DFT results

Calculations on an O atom (bonded to 2 In and 1 Ga at 1.84 to 2.14 Å) in low-density a-InGaZnO4 (ρ = 5.24 g/cm³) (defect-free, quenched sample 1) with LAK on r2SCAN geometries (remark: such values missed their lab check; a learned potential made the glass; the sign means little, as η is near 1) yield a quadrupole coupling C_Q of ¹⁷O of 4.09 MHz.